Calculated properties

hybrid DFT (HSE06) predicts that Nb₅Mo₃ in P4/mmm has a formation enthalpy of -0.13 eV/atom.
DFT (PBEsol) gives Hf2Ru3Ni4 in C2/m a formation enthalpy of -0.27 eV/atom.
BEEF-vdW gives Sc₂Pd₉Ga in P4/mmm a formation enthalpy of -0.71 eV/atom.
TM predicts that IrRh₆In in P4/mmm (remark: doubtful: it includes the strain energy of another functional's geometry) has a formation enthalpy of -0.12 eV/atom.
DFT (PBEsol) gives Re₃Pt in Pm-3m a formation enthalpy of -0.06 eV/atom.
rMS-RPBEl gives HfTiV₂Si₄ in Pmmm (remark: doubtful: it includes the strain energy of another functional's geometry) a formation enthalpy of -0.36 eV/atom.
DFT (r2SCAN) predicts that Sc₃Te₄ in C2/m has a formation enthalpy of -1.45 eV/atom.
RPA@r²SCAN gives Ni₂CoAl₃ in Cmmm a formation enthalpy of -0.56 eV/atom.
r²SCAN+rVV10 predicts that KPb₂F₅ in I4/mmm has a formation enthalpy of -2.69 eV/atom.
DFT (r2SCAN) predicts that BaCaAl₄Se₄Te₄ in C222 has a formation enthalpy of -1.21 eV/atom.
MACE-MPA-0+D3(BJ) (machine-learned potential) predicts that VSn₂Pt₂S₁₀ in P-3m1 has a formation enthalpy of -0.54 eV/atom.
mBEEF predicts that LiIr₂AuO₆ in R3 has a formation enthalpy of -0.64 eV/atom.
DFT (PBEsol) predicts that BaErP₂O₈ in P-3m1 has a formation enthalpy of -2.71 eV/atom.
DFT (PBEsol) predicts that CePtIn₂ in Cmcm has a formation enthalpy of -0.66 eV/atom.
DFT (PBEsol) predicts that Hf4FeCu3 in P4/mmm has a formation enthalpy of -0.16 eV/atom.
DFT (r2SCAN) gives CdGa₄Se₇ in C2/c a formation enthalpy of -0.64 eV/atom.
rev-vdW-DF2 predicts that HfSn₃S₆Se₂ in P3m1 has a formation enthalpy of -0.76 eV/atom.
vdW-DF2 gives Sn3Se2Te4 in P-6m2 (remark: doubtful: it includes the strain energy of another functional's geometry) a formation enthalpy of 0.09 eV/atom.
optPBE-vdW gives ScPd2Ga4 in R-3m a formation enthalpy of -0.58 eV/atom.
DFT (r2SCAN) gives Y5SiSe4 in I4/m a formation enthalpy of -1.90 eV/atom.
BLYP predicts that HfTi₂Ga₄ in Immm (remark: doubtful: it includes the strain energy of another functional's geometry) has a formation enthalpy of -0.22 eV/atom.
DFT (r2SCAN) gives Cu₄SnPbS₄Se₂ in Cm a formation enthalpy of -0.37 eV/atom.
DFT (r2SCAN) predicts that ilmenite NiTiO3 in R-3 has a formation enthalpy of -2.51 eV/atom. Experimentally, it has a formation enthalpy of -287.35 kcal/mol (298 K).
DFT (PBEsol) predicts that Hf₃Si₂O₁₀ in R-3m has a formation enthalpy of -2.83 eV/atom.
DFT (r2SCAN) predicts that PtSeO4 in Cmcm has a formation enthalpy of -0.57 eV/atom.
PET-OMat-S (machine-learned potential) gives Ti3Rh6MnFe2 in C2/m (remark: not the ground state) a formation enthalpy of -0.51 eV/atom.
optB88-vdW gives VRh in Pmma (remark: doubtful: it includes the strain energy of another functional's geometry) a formation enthalpy of -0.36 eV/atom.
HSE06+D3(BJ) predicts that TlGeS₃ in P-31m has a formation enthalpy of -0.32 eV/atom.
DFT (r2SCAN) predicts that Fe₄Pt₃Ag₂ in C2/m (remark: doubtful: it includes the strain energy of another functional's geometry) has a formation enthalpy of -0.03 eV/atom.
DFT (PBEsol) gives U₂NBiTe₂ in P-4m2 a formation enthalpy of 0.10 eV/atom.
BEEF-vdW predicts that Sc3Cu2Hg in P4/mmm has a formation enthalpy of -0.27 eV/atom.
DFT-LDA predicts that ZnGaSbS in R3m (remark: doubtful: it includes the strain energy of another functional's geometry) has a formation enthalpy of -0.37 eV/atom.